Calculated properties

Within rev-vdW-DF2//r²SCAN+rVV10, C$_2$H$_4$ on a-Al$_2$O$_3$ with 7.2 F per nm² (associative (non-dissociative) adsorption at 0.90 nm⁻²) (remark: not checked against measurements; one small patch, and a learned potential made the glass; the surface is metastable, as it has a lower form) is found to have an E$_{slab}$+ads − E$_{slab}$ − E$_{ads}$,free of -0.67 eV.
Within RPA@PBEsol//r²SCAN+rVV10, α-quartz SiO$_2$(0001) with 9.7 F per nm² and adsorbed H$_2$S (associative (non-dissociative) adsorption at 0.70 nm⁻²) (remark: not checked against measurements) is found to have an E$_{slab}$+ads − E$_{slab}$ − E$_{ads}$,free of -0.13 eV.
atomic chlorine adsorbed on the Si(100)-(2×1) surface with one NH$_2$ and one H per dimer, all NH$_2$ groups on the same side of the dimer row (areal density of adsorbates: 0.85 nm⁻²) was studied in r²SCAN+rVV10 (remark: not checked against measurements; a self-trapped state could be lower; the gap nearly closes, so it's sensitive to the cell and method; a bond of the surface opens), where its E$_{slab}$+ads − E$_{slab}$ − E$_{ads}$,free equals -2.28 eV and its adsorption energy relative to ½ Cl$_2$ equals -0.97 eV.
Within rev-vdW-DF2//r²SCAN+rVV10, NH$_3$ on a-HfO$_2$ with 6.7 F per nm² (associative (non-dissociative) adsorption at 0.84 nm⁻²) (remark: not checked against measurements; one small patch, and a learned potential made the glass; the surface is metastable, as it has a lower form; a bond of the surface opens) is found to have an E$_{slab}$+ads − E$_{slab}$ − E$_{ads}$,free of -1.47 eV.